Formula, Space group, System, Method, Remark, Result
amorphous InGaZnO4 generated with a cooling rate of 270 K/ps, -, "In atom (bonded to 5 O; 3.89 Å from the defect) at an O vacancy (charge 0; the missing O was bonded to 2 In, 1 Ga and 1 Zn; nearest metals Ga at 1.6 Å, In at 1.9 Å, Zn at 2.0 Å, In at 2.3 Å and In at 3.6 Å)", HSE06 on r2SCAN geometries, "such values missed their lab check, which had only other elements; a learned potential made the glass; the sign means little, as η is near 1", ¹¹⁵In C_Q -181 MHz
Cu, No. 225, "decohesion at a (111) layer of interstitial nitrogen atoms, 4.52 N per nm² or 1 per 4 primitive cells of the plane, neutral cell, cut between atomic planes 2.06 Å apart, with N in the crystal before cleaving", DFT-r2SCAN, -, Bader charge on N -1.19 e; shortest N-Cu interatomic distance 1.917 angstrom; expansion perpendicular to the sheet 0.29 angstrom
(0001) surface of ruthenium carrying 4.0 Cl per nm² on the terrace, -, "etch step *RuO + *Cl → RuOCl(g) (the Ru is an adatom, and takes Cl from the terrace), 1.01 nm² cell", RPBE//r2SCAN+rVV10, not checked against measurements; the product is barely a minimum, "ΔEr for forming the adsorbed products, before they desorb 0.39 eV"
"aqueous cleavage of the Si-O bond of Si(OH)-O at a corner of the cube Si8O12, whose other corners bear H (a cluster model of SiO2) by HF2⁻", -, "3 further explicit waters, etchant at 1 mol/L, associative path", LC-ωPBE-D3(BJ)/SMD//B3LYP-D4, this method missed its lab check; the change with temperature is unreliable, log10 of the Eyring rate constant per bond (s⁻¹) at 80 °C and 1 M etchant 2.3
P42/nmc-phase Hf0.5Zr0.5O2 whose cation sites are 12.5% Al and whose anion sites are 6.25% F, -, "stress-free, one quasi-random Hf14Zr14Al4O60F4 cell", HSE06 on r2SCAN+rVV10 geometries, "the same calculation in r2SCAN+rVV10 missed its lab check; a more distorted form of the stress-free polar phase is lower; the tetragonal cell is distorted, and is tetragonal only on average", relative energy (polar Pca2_1 phase = 0) -22.2 meV per formula unit
"Br-covered Au(100) at a coverage of 3.0 Br atoms/nm², starting from the clean surface", -, 1.34 nm² cell, RPBE//r2SCAN+rVV10, r2SCAN+rVV10 missed its lab check on level shifts, WF 5.32 eV; change in surface work function compared with the surface before modification 0.47 eV
low quartz (SiO2), -, "Hg_{Si} defect, net spin 0 μB at charge 0 and 1 μB at charge -1, in a metastable form at charge -1", DFT-r2SCAN, this method missed its lab check, (0/-) charge transition level above the VBM 1.88 eV; (0/-) charge transition level below the CBM 4.73 eV
"aqueous conversion of [Pb(C6H5N3)(H2O)4]²⁺ (roughly square pyramidal, singlet, ligand bound by 1 ring N, protonated at ring N) to [Pb(C6H5N3)(H2O)5]²⁺ (octahedral, singlet, ligand bound by 1 ring N, protonated at ring N)", -, "balanced by liquid water; ligand, in any protonation state: benzotriazole", r2SCAN-D4/SMD//B3LYP-D4 with no outer waters, not checked against measurements, "standard Gibbs energy change (ΔG°, 25 °C) 10.0 kJ mol⁻¹"
*SiHI3 → *SiHI2 + *I on NbSi2(10-12) (Si-terminated), -, -, RPBE//rev-vdW-DF2, "the barrier may be too low, as DFT didn't follow the whole path", "transition-state level on the energy profile, with the gas-phase reactant as zero 0.09 eV"
gas-phase addition of H2 to MoO2F2 to form Mo(OH)2F2, -, -, ωB97X-D3(BJ), -, ΔS_rxn at 298 K and 1 bar -81.5 J/(mol K); ΣZPE(products) − ΣZPE(reactants) 24.2 kJ mol⁻¹
bare Co(0001) surface, -, "reaction [C5H7O2]* + CoCp2 → C5H5* + [C5H7O2]Co(C5H5)* (CoCp2 = bis(cyclopentadienyl)cobalt) at a full inhibitor layer of acetylacetone (enol) (bound by Hacac → C5H7O2* + ½ H2; 2.7 per nm²), 1.47 nm² cell", optB88-vdW//r2SCAN+rVV10, "not checked against measurements; a structure isn't fully relaxed; from a constrained structure, not a true saddle", saddle-point energy relative to the isolated reactants 2.82 eV; activation energy Ea referenced to the adsorbed state 3.58 eV
the reaction SiBrI3* → SiI3* + Br* on Si-terminated TiSi(210) (axes b < c < a), -, -, harmonic transition-state theory on optB88-vdW//rev-vdW-DF2, the same calculation in rev-vdW-DF2 missed its lab check on barriers; it probably has a faster way to split; no saddle was found on the path, "log10 γ at 300 °C, γ = reaction probability per gas-surface collision 0.0"